1. S at the coincidence interface of Ru(0001) with bcc Ta(110), lowest-energy interstitial site, 1 solute atom per 0.76 nm², 6:5 surface-cell match, 19.5° rotation, Ta strains of 0.2% and -1.8%: DFT-r2SCAN (remark: not checked against measurements; an idealized interface, with no sites tried inside the Ta) E_seg relative to a substitutional site in bulk Ru (negative if bound) -1.34 eV
2. Cr impurity at the (112̄2) symmetric tilt boundary with [11̄00] tilt axis in hexagonal close-packed Ru, solute coverage of one atom per 0.95 nm²: DFT-PBEsol (remark: the same calculation in r2SCAN missed its lab check) lowest segregation energy, referenced to a substitutional site in bulk Ru (negative values favour segregation) 0.05 eV
3. S at the coincidence-site interface formed by Ru(0001) and WC-structure TaN(0001) with Ta termination, substituting for Ru 0.8 Å from the interface plane, one solute atom per 1.01 nm², matched at 16:13 surface cells, rotated by 13.9°, TaN strained by 2.2% and 2.2%: DFT-r2SCAN (remark: not checked against measurements; an idealized interface, with no sites tried inside the TaN) E_seg relative to a substitutional site in bulk Ru (negative if bound) -1.09 eV